α-quartz SiO2(0001) with 9.7 F per nm², etch step (*O)2SiF2 + HF(g) + H2O(g) → (*O)SiF3 + *OH + H2O(g) (HF breaking the Si-O back bond, with H2O as the proton's relay), 1.44 nm² cell by HSE06-D3(BJ)//r2SCAN+rVV10 (remark: a state may be no true minimum; one edge is a state of the slab's back) -> calculated band gap Eg of the thin slab after reaction (surface states included, any gas-phase product removed) 7.72 eV, vacuum-referenced energy of the slab's highest occupied state after reaction and desorption of any volatile product -10.19 eV, lowest unoccupied orbital energy ε_LUMO of the slab relative to E_vac (post-step, any volatile product removed) -2.47 eV